First-principles data

## W3P in C2, substitutional tellurium impurity at the phosphorus site (Te_P), sublattice concentration 1/8
vdW-DF-C09 results
remark: doubtful: it includes the strain energy of another functional's geometry
substitutional energy: 5.0 eV

## HgCdTe2 in P3m1, substitutional indium impurity at the cadmium site (In_Cd) (site 3 of 3), sublattice concentration 1/9
mBEEF results
remark: doubtful: it includes the strain energy of another functional's geometry
substitutional energy: 0.6 eV

## Ba2Nb2O7 in Cmc21, Hf substituting for Nb (6-fold site), 1 in 8
r²SCAN results
remark: doubtful: two programs disagree under PBEsol
substitutional energy: 0.8 eV

## ZrTiFe2 in P4/mmm, Nb substituting for Ti, 1 in 8
GGA-PBEsol results
substitutional energy: 0.7 eV

## NiSrSi2 in R-3m, substitutional arsenic impurity at the silicon site (As_Si), sublattice concentration 1/16
r²SCAN+SOC results
remark: doubtful: it includes the strain energy of another functional's geometry
substitutional energy: -0.1 eV

## AlIrSc2 in Fm-3m, substitutional yttrium impurity at the scandium site (Y_Sc), sublattice concentration 1/16
GAM results
remark: doubtful: it includes the strain energy of another functional's geometry
substitutional energy: 0.6 eV

## Hf5Ge3 in P63/mcm, Co substituting for Ge, 1 in 12
r²SCAN results
remark: doubtful
substitutional energy: 1.8 eV

## calcium scandate (CaSc2O4) in Cmcm, substitutional indium impurity at the calcium site (In_Ca), sublattice concentration 1/6
GGA-PBEsol results
substitutional energy: 5.2 eV

## TaTi2Si6 in C222, substitutional vanadium impurity at the tantalum site, sublattice concentration 1/4
GGA-PBEsol results
substitutional energy: 0.2 eV

## Ce2Si7 in Cmmm, substitutional tin impurity at the silicon site (Sn_Si) (4-fold site), sublattice concentration 1/28
PET-OMat-S (machine-learned potential) results
substitutional energy: 0.9 eV

## Ga2PtMg6 in P31m, substitutional lead impurity at the magnesium site (Pb_Mg) (13-fold site), sublattice concentration 1/36
optPBE-vdW results
remark: doubtful: it includes the strain energy of another functional's geometry
substitutional energy: 0.5 eV

## Zr2CaTeO8 in Cmmm, substitutional barium impurity at the calcium site (Ba_Ca), sublattice concentration 1/4
SevenNet-l3i5 (machine-learned potential) results
substitutional energy: 2.2 eV

## Al6NiCo in P-6m2, substitutional iron impurity at the nickel site (Fe_Ni), sublattice concentration 1/4
SevenNet-l3i5 (machine-learned potential) results
substitutional energy: -0.2 eV

## ZnLiKO2 in C2/m, substitutional iron impurity at the zinc site (Fe_Zn), sublattice concentration 1/6
GGA-PBEsol results
substitutional energy: 1.5 eV

## CdZn6S7 in R3m, B substituting for Zn (site 2 of 6), 1 in 18
DFT-LDA results
remark: doubtful: it includes the strain energy of another functional's geometry
substitutional energy: 3.1 eV

## PdYAs in P4/nmm, substitutional phosphorus impurity at the arsenic site (P_As), sublattice concentration 1/8
r²SCAN results
substitutional energy: -0.1 eV